Computed values

Calculations on one impact of a neutral 50 eV Ar atom on p(2×2)-reconstructed clean Si(100) with buckled dimers (incident at 75° from the normal, on a line that passes 1.56 Å from Si at the top and 1.55 Å from Si 0.7 Å below the top, slab at 0 K) with PBEsol on r2SCAN geometries (remark: not checked against measurements; one trajectory, not a mean; too near zero to tell its sign) yield an E_final − E_initial (relaxed slab + outgoing species at rest vs. untouched slab + free projectile) of 0.08 eV.
With PBEsol on r2SCAN geometries, we obtain for one impact of a neutral 25 eV Ar atom on silanol-bearing α-cristobalite SiO2(101) (4.9 single SiOH/nm²) (impinging normally, impact parameters 0.60 Å (H, 0.1 Å above the top) and 1.31 Å (O, 0.3 Å below the top), slab 0 K) (remark: not checked against measurements; one trajectory, not a mean) a net reaction energy of the Ar impact, relaxed slab with Ar and all ejecta at rest, against the untouched slab and free projectile of 2.21 eV.
Calculations on one impact of a neutral 50 eV Ar atom on clean (-111) surface of monoclinic HfO2 (θ = 30°, impact parameters 0.55 Å to Hf at 1.2 Å below the top and 1.68 Å to O at 0.6 Å below the top, T = 0 K) with r2SCAN+rVV10 on r2SCAN geometries (remark: not checked against measurements; one trajectory, not a mean) yield an E_final − E_initial (relaxed slab + outgoing species at rest vs. untouched slab + free projectile) of 3.98 eV.